Co7NiSi8 (R3), +1.5% biaxial strain in the (0001) plane, other dimensions held; PET-OMat-S (machine-learned potential); energy relative to the unstrained cell 7.352 meV/atom; mean in-plane stress, positive in tension 6.995 GPa
SnSiO4 (Cmmm), -0.5% uniaxial strain along [100]; rigid-ion Morse (force field); energy relative to the unstrained cell 0.254 meV/atom; uniaxial stress, positive in tension -1.611 GPa
WS2 (P63/mmc), +2% biaxial strain in the (0001) plane; vdW-DF-cx; energy relative to the unstrained cell 12.62 meV/atom; mean in-plane stress, positive in tension 5.552 GPa
CoAg2Al (P3m1), +1.5% uniaxial strain along [11-20], other dimensions held; PET-OMat-S (machine-learned potential); energy relative to the unstrained cell 1.592 meV/atom; uniaxial stress, positive in tension 2.112 GPa
C, isolated sheet, +4% uniaxial strain in its plane, at right angles to a shortest lattice vector; AM05; energy relative to the unstrained cell 42.06 meV/atom; uniaxial stress, positive in tension 12.67 N/m
HfNI, isolated sheet, -1% biaxial strain in its plane; PET-OMat-S+D3(BJ) (machine-learned potential); energy relative to the unstrained cell 2.968 meV/atom; mean in-plane stress, positive in tension -2.505 N/m
WTi3Si2Ge2 (Pm), -2.4% biaxial strain in the (001) plane; PET-OMat-S (machine-learned potential); energy relative to the unstrained cell 14.07 meV/atom; mean in-plane stress, positive in tension -6.244 GPa
hexagonal La2O3 (P-3m1), +1.6% biaxial strain in the (0001) plane, other dimensions held; PET-OMAD-S (machine-learned potential) (remark: doubtful: it relaxed to a cell whose proportions differ from the given one's by over 8%); energy relative to the unstrained cell 9.749 meV/atom; mean in-plane stress, positive in tension 5.472 GPa
Sc2GaAlO6 (P-6m2), -0.75% biaxial strain in the (10-10) plane; DFT (PBEsol); energy relative to the unstrained cell 1.308 meV/atom; mean in-plane stress, positive in tension -2.380 GPa
alpha-Ta2C, -2% biaxial strain in the (0001) plane; PET-OMat-S (machine-learned potential); energy relative to the unstrained cell 17.04 meV/atom; mean in-plane stress, positive in tension -10.22 GPa
Cs2TiF6 (P-3m1), -0.75% biaxial strain in the (0001) plane; WC; energy relative to the unstrained cell 0.364 meV/atom; mean in-plane stress, positive in tension -0.408 GPa
PtPdSi (F-43m), -1.5% biaxial strain in the (001) plane; BLYP (remark: doubtful); energy relative to the unstrained cell 0.028 meV/atom
HfNbSe4, isolated sheet, +1% uniaxial strain in its plane, at right angles to a shortest lattice vector, other dimensions held; PET-MAD-S 1.6 (machine-learned potential); energy relative to the unstrained cell 0.777 meV/atom; uniaxial stress, positive in tension 0.647 N/m
MgZnO2 (P-4m2), -1.2% biaxial strain in the (001) plane; DFT (PBE); energy relative to the unstrained cell 1.119 meV/atom; mean in-plane stress, positive in tension -1.284 GPa
CdSnO3 (C2/m), +2% biaxial strain in the (010) plane, other dimensions held; DFT-LDA; energy relative to the unstrained cell 8.369 meV/atom; mean in-plane stress, positive in tension 4.832 GPa
AgI (Fm-3m), +1.6% biaxial strain in the (001) plane; DFT (PBEsol); energy relative to the unstrained cell 2.942 meV/atom; mean in-plane stress, positive in tension 1.055 GPa
GeSi5 (I-4m2), -0.5% biaxial strain in the (110) plane; PET-MAD-S 1.6 (machine-learned potential); energy relative to the unstrained cell 0.414 meV/atom; mean in-plane stress, positive in tension -0.685 GPa
bixbyite In2O3 (Ia-3), -3% biaxial strain in the (001) plane; DFT (r2SCAN) (remark: doubtful: two programs disagree under PBEsol); energy relative to the unstrained cell 19.98 meV/atom
In3P2As (P3m1), -1.5% biaxial strain in the (0001) plane, other dimensions held; DFT (r2SCAN); energy relative to the unstrained cell 6.220 meV/atom; mean in-plane stress, positive in tension -2.549 GPa
rock salt LiCl (Fm-3m), -1% uniaxial strain along [111]; DFT (PBE); energy relative to the unstrained cell 0.325 meV/atom; uniaxial stress, positive in tension -0.607 GPa
Sn3C2Ge (I-4m2), +0.75% uniaxial strain along [110]; DFT (PBEsol); energy relative to the unstrained cell 0.342 meV/atom; uniaxial stress, positive in tension 0.755 GPa
BN (P63/mmc), -1% biaxial strain in the (0001) plane; DFT-LDA; energy relative to the unstrained cell 7.008 meV/atom; mean in-plane stress, positive in tension -12.09 GPa
HfPtS2Se2 (Pm), +1.5% shear strain between [010] and [100]; r2SCAN+rVV10; energy relative to the unstrained cell 0.163 meV/atom; shear stress 0.157 GPa
TiO2 (anatase), +0.5% uniaxial strain along [110]; DFT (PBEsol); energy relative to the unstrained cell 0.147 meV/atom; uniaxial stress, positive in tension 0.833 GPa